Relaxed structures from a DFT study of the reaction MoF6* → MoF5* + F* on Si-terminated Mo3Si(110) precovered with 5.9 CH3 per nm²

They can include metastable forms and reference structures, such as a clean host or a free molecule. Learned potentials proposed many of the starting structures, and made any amorphous part.

A slab (C8H24Mo48Si24), relaxed in rev-vdW-DF2 with the first 32 atoms held:
104
Lattice="11.9807 0 0 -3.9936 11.2955 0 0 0 25" pbc="T T F"
Si 5.99 0 6
Si 9.984 1.412 6
Si 1.997 2.824 6
Si 5.99 4.236 6
Si -1.997 5.648 6
Si 1.997 7.06 6
Si 5.99 8.472 6
Si -1.997 9.884 6
Mo 0.499 0.706 6.865
Mo 3.494 0.706 6.865
Mo -0.499 3.53 6.865
Mo 8.486 3.53 6.865
Mo 4.493 6.354 6.865
Mo 7.488 6.354 6.865
Mo 0.499 9.178 6.865
Mo 3.494 9.178 6.865
Mo 7.987 0.706 7.729
Mo 5.99 2.118 7.729
Mo 3.994 3.53 7.729
Mo 1.997 4.942 7.729
Mo 0 6.354 7.729
Mo -1.997 7.766 7.729
Mo 7.987 9.178 7.729
Mo 5.99 10.589 7.729
Mo 1.498 2.118 8.594
Mo 10.483 2.118 8.594
Mo 6.489 4.942 8.594
Mo 9.485 4.942 8.594
Mo 2.496 7.766 8.594
Mo 5.491 7.766 8.594
Mo -1.498 10.589 8.594
Mo 1.498 10.589 8.594
Si 3.999 1.415 9.429
Si 7.995 2.843 9.427
Si -0.003 4.238 9.439
Si 4 5.643 9.44
Si 7.988 7.064 9.43
Si -0.01 8.482 9.437
Si 3.999 9.883 9.438
Si -3.987 11.286 9.436
Mo 9.437 0.651 10.332
Mo 6.544 0.784 10.284
Mo 5.463 3.476 10.342
Mo 2.54 3.577 10.329
Mo 1.458 6.298 10.319
Mo -1.479 6.414 10.342
Mo 6.538 9.218 10.349
Mo -2.552 9.096 10.384
Mo 1.993 0.724 11.113
Mo -0.006 2.12 11.127
Mo 9.975 3.517 11.11
Mo 3.989 7.754 11.11
Mo 2.014 9.176 11.134
Mo 0.013 10.609 11.116
Mo 7.996 4.953 11.156
Mo 6.001 6.366 11.151
Mo 4.437 2.063 12.01
Mo 7.525 2.178 12.031
Mo 0.489 4.874 11.987
Mo 3.53 4.995 11.999
Mo -0.42 7.817 11.978
Mo 4.441 10.539 12.005
Mo 7.516 10.675 11.993
Mo 8.363 7.588 12.2
Si 6.035 0.078 12.67
Si 9.977 1.409 12.829
Si 2.003 2.847 12.85
Si 5.974 4.231 12.836
Si -1.956 5.629 12.823
Si 1.984 7.021 12.837
Si 5.962 8.493 12.84
Si -1.975 9.943 12.751
C 8.436 7.694 14.422
C -1.653 5.087 14.637
C -1.571 10.097 14.615
C 10.048 1.572 14.738
C 1.832 2.508 14.729
H -0.815 4.373 14.67
C 6.122 4.444 14.734
H 7.801 6.845 14.732
C 2.039 7.351 14.726
C 5.373 8.534 14.663
H 4.378 9.002 14.717
H -0.918 10.976 14.713
H 1.184 1.638 14.91
H -2.555 7.552 14.868
H 2.094 8.429 14.937
H 8.009 8.603 14.86
H 9.441 4.58 15.048
H 7.092 4.88 15.015
H -1.031 9.214 14.992
H 9.13 2.053 15.114
H 10.912 2.167 15.066
H 5.32 5.099 15.111
H 5.295 7.515 15.073
H 10.111 0.569 15.187
H 2.822 2.308 15.167
H 1.41 3.387 15.242
H 6.017 3.462 15.222
H 1.126 6.944 15.19
H 2.906 6.854 15.186
H -2.473 10.238 15.229
H -1.399 5.942 15.279
H 6.061 9.117 15.292
